Calculated properties

crystal, space group, case, measured, theory, remark, surface energy [J/m2]
LuScO₃, #156, "(112̄0) face, film 3.4 angstroms in thickness", -, DFT (LDA), -, 1.56
InGaAsSb, #160, "(112̄0) face, film 8.8 angstroms in thickness", -, DFT-PBE, -, 0.43
Ga3PAsSb, Cm, "(010) surface, 8.2 Å film", -, DFT-PBE, -, 0.52
Ti₂HfCN₂, #139, "(110) face, film 6.6 angstroms in thickness", -, DFT-PBEsol, doubtful: it includes the strain energy of another functional's geometry, 1.55
Nowotny–Juza LiCdAs, -, "(110) face, film 11.2 angstroms in thickness", -, DFT-PBEsol, doubtful: it includes the strain energy of another functional's geometry, 0.65
brookite TiO₂, -, "(010) face, film 13.9 angstroms in thickness", "TiO2 (brookite, Pbca): mean surface energy 1 J/m² (calorimetry)", DFT-PBE, -, 0.82
Ge₅S₂Te₃, #8, "(010) face, film 8.0 angstroms in thickness", -, PET-OMAD-S (machine-learned potential), -, 0.29
L12 AuPd₃, -, "(111) face, film 4.5 angstroms in thickness", -, DFT-PBEsol, -, 1.55
HfTaN₂, #187, "(112̄0) face, film 6.1 angstroms in thickness", -, DFT-PBE, -, 2.27
stishovite (SiO₂), -, "(110) face, film 8.9 angstroms in thickness", SiO2 (phase not stated): mean surface energy 0.287 J/m², WC, doubtful: it includes the strain energy of another functional's geometry, 1.41
IrPtAl3, P3m1, "(11-20) surface, 4.2 Å film", -, WC, doubtful: it includes the strain energy of another functional's geometry, 1.80
RuPtGeSi, #4, "(001) face, film 9.9 angstroms in thickness", -, revPBE, doubtful: it includes the strain energy of another functional's geometry, 1.38
NiFe, #166, "(101̄0) face, film 3.6 angstroms in thickness", -, SevenNet-0 (machine-learned potential), -, 2.17
B2 FeRh, #221, "(110) face, film 17.0 angstroms in thickness", -, MACE-MPA-0 (machine-learned potential), -, 1.89
WTeO₆, #148, "(101̄0) face, film 5.9 angstroms in thickness", -, PET-OMAD-S (machine-learned potential), -, 0.73
YSc₂N₃, #71, "(001) face, film 9.8 angstroms in thickness", -, DFT-PBE, doubtful: it includes the strain energy of another functional's geometry, 2.79